Compound  Space group  Case  experiment  Method  Remark  Result
Cd3HgTe4  Cm  +2% (100) biaxial strain  -  MACE-MPA-0 (machine-learned potential)  -  strain energy E_s 5.804 meV per atom; average in-plane stress (tensile positive) 1.248 GPa
diamond cubic Si  Fd-3m  -  shear modulus 66.6 GPa (isotropic aggregate from single-crystal data), Young's modulus 163 GPa (single crystal, listed for {111} crack plane), C11 165.8 GPa (cubic, 298 K), C12 63.9 GPa (diamond, single crystal, pure), C44 79.6 GPa (cubic, single crystal, 298 K)  DFT-r2SCAN  -  G_Hill 68.20 GPa; Hill-averaged Young's modulus 165.6 GPa; elastic stiffness coefficient c11 167.0 GPa; elastic stiffness coefficient c12 61.13 GPa; elastic stiffness coefficient c44 80.82 GPa
Na5AgF6  P2/m  +2.4% uniaxial strain along [100], other dimensions held  -  DFT-PBE  -  strain energy E_s 1.443 meV per atom; uniaxial stress σ (positive in tension) 1.772 GPa
CsScNb2O7  P4/mmm  -  -  DFT-PBEsol  -  conduction-band effective mass 0.46 mₑ
GeMnS2  C2/m  -1% (001) biaxial strain  -  DFT-HSE06  -  largest atomic spin magnetic moment 4.447 μB
Cl3CsIRb3  Pm-3m  +2% uniaxial deformation along [110], cell otherwise fixed  -  DFT-PBE  -  computed band gap 4.33 eV
CLaLuO  R3m  -  -  SevenNet-0 (machine-learned potential)  -  G_Hill 36.00 GPa; Hill-averaged Young's modulus 97.52 GPa; elastic stiffness coefficient c11 168.0 GPa; elastic stiffness coefficient c12 84.11 GPa; elastic stiffness coefficient c13 81.92 GPa; elastic stiffness coefficient c33 173.2 GPa
RbFeF4  P4/mmm  +2% biaxial strain in the (001) plane  -  DFT-PBEsol  doubtful: the result may have an error that comes from the set-up or the analysis  largest atomic spin magnetic moment 3.741 μB